First-principles data

[r²SCAN with spin-orbit coupling, ΔSCF scaled to measurement] Ba2ScCl7 in P2_1, #4, ion: Pb2+: position of the A absorption band of Pb²⁺ = 4.36 eV